DFT results

compound  space group  system  functional  remark  result
amorphous-phase HfAl2O5  -  one H2 molecule, at the minimum-energy site of one simulation cell, centre 2.39 Å from the closest atom of the guest-free glass, closest contact H···O = 2.16 Å  rev-vdW-DF2 on r²SCAN+rVV10 geometries  not checked against measurements; a learned potential made the glass; for the intact gas, which may also react with the glass  solution energy (from the free gas, negative if bound) 0.21 eV
IrSi  Pnma  Sn on Ir's site  optB86b-vdW on r²SCAN geometries  not checked against measurements  solution energy (against bulk Sn and bulk Ir) 2.04 eV